DFT results

Zn₆STe₅ [Pm, no. 6], Hg_Zn (site 5 of 6), 1/12 substitution
functional: LDA
substitution energy: 0.80 eV

1T-TiS2 [P-3m1], Bi substituting for S, 1 in 18
functional: r2SCAN+SOC
remark: doubtful: it includes the strain energy of another functional's geometry
substitution energy: 2.18 eV

BaSi2 [P6/mmm], Cr substituting for Si, 1 in 24
functional: MACE-MPA-0 (machine-learned potential)
substitution energy: 0.53 eV

ScInF₄ [P1̄, no. 2], Ti_Sc, 1/6 substitution
functional: GAM
remark: doubtful: it includes the strain energy of another functional's geometry
substitution energy: 2.51 eV

BaAg2SiSe2Te2 [C2], Bi substituting for Se, 1 in 8
functional: r²SCAN
substitution energy: 2.14 eV

Ca6SeTe5 [C2/m], Bi substituting for Te (site 1 of 3), 1 in 20
functional: HSE
substitution energy: 2.90 eV

Ba₂Mg₄Sn₃Ge [C222, no. 21], Au_Mg (site 3 of 3), 1/12 substitution
functional: HSE
substitution energy: -0.08 eV

Hf₃Zr₂CN₄ [C2/m, no. 12], Pb_Zr, 1/6 substitution
functional: SCAN+rVV10
remark: doubtful: it includes the strain energy of another functional's geometry
substitution energy: 7.32 eV

Fe3Co2Ni7 [Pm], Zn substituting for Ni (site 3 of 4), 1 in 14
functional: r²SCAN
remark: doubtful: it includes the strain energy of another functional's geometry
substitution energy: 0.19 eV

In3Ga2Al3As8 [Cm], Cd substituting for Ga (site 1 of 2), 1 in 6
functional: GGA-PBEsol
substitution energy: 0.91 eV

WPt₂ [Immm, no. 71], Be_Pt, 1/18 substitution
functional: r²SCAN
substitution energy: 1.05 eV

Hf₃Ta₂NbC₆ [P1̄, no. 2], B_C (next to 3 Hf, 2 Nb and 1 Ta), 1/12 substitution
functional: GGA-PBEsol
substitution energy: 0.52 eV

A15 Mo₃Ge, Zn_Ge, 1/8 substitution
functional: r2SCAN-L
remark: doubtful: it includes the strain energy of another functional's geometry
substitution energy: 0.23 eV

MgCN2 [R-3m], Pt substituting for Mg, 1 in 16
functional: rMS-RPBEl
remark: doubtful: it includes the strain energy of another functional's geometry
substitution energy: 5.63 eV

ordered Mg₁.₅Zn₁.₅La [R3m, no. 160], Ga_Zn (site 1 of 3), 1/12 substitution
functional: r²SCAN
substitution energy: -0.38 eV

FeCo2Ga [Fm-3m], Sn substituting for Fe, 1 in 8
functional: r2SCAN+rVV10
substitution energy: 1.62 eV

Ca₂Pt₇GaSi₃ [I4̄m2, no. 119], Bi_Si (5-fold site), 1/6 substitution
functional: PET-OMAD-S (machine-learned potential)
substitution energy: 2.58 eV

Au₄Ag₇ [P6̄m2, no. 187], Pt_Au (11-fold site), 1/16 substitution
functional: PET-MAD-S 1.6 (machine-learned potential)
substitution energy: 0.08 eV

Cu2HgSnTe4 [I-42m], Ni substituting for Sn, 1 in 4
functional: r²SCAN
substitution energy: 0.78 eV

Ca2Ni3AlSi4 [P-4m2], Tl substituting for Al, 1 in 4
functional: r²SCAN
substitution energy: 1.87 eV

TiMoGe₄ [C2/m, no. 12], Sc_Ti, 1/6 substitution
functional: optB88-vdW
remark: doubtful: it includes the strain energy of another functional's geometry
substitution energy: -0.12 eV

Sr₃MgV₂O₉ [P3̄m1, no. 164], Si_V, 1/6 substitution
functional: GGA-PBEsol
substitution energy: 1.01 eV

Pd₂Si [P31m, no. 157], Fe_Pd (11-fold site), 1/18 substitution
functional: GGA-PBEsol
substitution energy: 1.40 eV

InVO₄-I, S_O (site 1 of 5), 1/32 substitution
functional: HSE
substitution energy: 3.22 eV